Calculated properties

Task: estimate the DFT (r2SCAN) result for an In atom (bonded to 4 O; to 5 O without the defect; 2.89 Å from the defect) at an O vacancy (charge 0; the missing O was bonded to 1 In, 1 Ga and 2 Zn; nearest metals Ga at 1.7 Å, Zn at 1.9 Å, Zn at 2.0 Å, In at 2.9 Å and Ga at 3.2 Å) in amorphous In-Ga-Zn-O (In:Ga:Zn = 4:2:3) (remark: not checked against measurements; a learned potential made the glass; with the core hole its sign may differ).
Answer: initial-state In 1s binding-energy shift (relative to its element's mean in the defect-free film) 0.85 eV and initial-state In 1s binding-energy shift (relative to the same atom without the defect) 0.22 eV

Q: What does one-shot HSE06 on r2SCAN+rVV10 orbitals and geometries give for a free-standing (111) film of 5 cation layers cut from polar orthorhombic (Pca21) HfO2 (polar axis c, with 3 HCl taken up on each face per 45 Å² cell) (remark: not checked against measurements; includes the effect of the field from its faces' net charge)?
A: The excess energy per surface area (mean of both faces, relative to the crystal and free HCl at 0 K) is 0.106 J/m², the energy relative to the bulk monoclinic (P21/c) phase and free HCl at 0 K is 101.7 meV per cation and the energy change from the bare film (per HCl taken up, negative if favorable) is -1.169 eV.

Q: What does DFT-PBEsol give for a 5-atom Ir cluster on TiN(111), with a full layer of O in the places of the next N (unreacted with the surface) (remark: the same calculation in r2SCAN+rVV10 missed its lab check; rests on an intact structure that is metastable against reacting with the surface; an idealized termination)?
A: The energy of the heaped or upright form less the flat-lying form is -1.48 eV.

Q: What does optB88-vdW//r2SCAN+rVV10 give for H2 adsorbed on methylated a-SiO2 (SiOCH model, 2.8 Si-CH3/nm², 1.4 OH/nm²) after the reaction O-H* + MoOCl4 → O-MoOCl3* + HCl (A = 1.45 nm² per cell) (remark: not checked against measurements; one patch of a glass that a learned potential made; the reference surface relaxed to a lower form; the slab may have a lower form)?
A: The molecular adsorption energy (negative if bound) is -0.11 eV.

Q: What does HSE06 ΔSCF give for a Zn atom (bonded to 4 O at 1.92 to 2.07 Å; 2.4 Å from the defect's centre; 6.1 Å into the amorphous InGaZnO4 from the interface) at an O vacancy with added H (charge +3; 6.3 Å into the amorphous InGaZnO4 from the interface) in a stack of non-crystalline SiO2 layer over a non-crystalline InGaZnO4 underlayer (remark: atoms' shifts narrowly missed their lab check; one small model of the interface; includes a wider rearrangement of the stack; atoms move off their sites; the passivant doesn't stay bonded at the defect)?
A: The core-level Zn 2p binding-energy shift (relative to the mean line inside the amorphous InGaZnO4 without the defect) is 0.62 eV.

Q: What does B2GP-PLYP-D3(BJ)//ωB97X-D3(BJ) give for gaseous TiH (name: titanium monohydride) (remark: not checked against measurements)?
A: The vertical ionization energy is 6.53 eV, the adiabatic ionization energy is 6.52 eV, the vertical electron affinity is 0.60 eV, the adiabatic electron affinity is 0.63 eV and the anion vertical detachment energy is 0.67 eV.

Q: What does HSE06 on r2SCAN+rVV10 geometries give for polar orthorhombic (Pca21) HfO2 with Mg on 3.12% of the cation sites and compensating vacancies on 1.56% of the O sites ((001) film at 0% biaxial strain, one quasi-random Hf31MgO63 cell, lowest unconstrained path found for polarization reversal in 32 formula units) (remark: not checked against measurements; the path passes a structure below both polar states)?
A: The switching barrier is 35.4 meV per formula unit.

Task: estimate the DFT-PBEsol result for polar orthorhombic ZrO2 (space group 29) with cation-site Ca at 3.12% and compensating O vacancies on 1.56% of the O sublattice ((001)-oriented film, ε = -3% (biaxial), one Zr31CaO63 special quasirandom structure, monodomain, x1 along the long cell axis, x3 along P referenced to fluorite) (remark: not checked against measurements).
Answer: elastic constant C44 81 GPa, elastic constant C55 89 GPa and elastic constant C66 131 GPa